Computed values

Mn₃V₆TiHf₂ (space group No. 71) | r2SCAN | mean separation ⟨d⟩ between hafnium and its 14 closest neighbors: 2.830 angstrom